DFT results

## K2Si4O9 (space group P63/m)
SCAN results
ΔH$_{f}$: -2.88 eV per atom
measured: K2Si4O9 (phase not stated): formation enthalpy -1035 kcal/mol (298 K, crystalline, from the elements)

## Tl$_{6}$SI$_{4}$ (space group P4/mnc, #128), cell and ions relaxed in r2SCAN+rVV10
HSE06 hybrid DFT results
calculated min. direct gap: 2.01 eV
measured: band gap 2.1 eV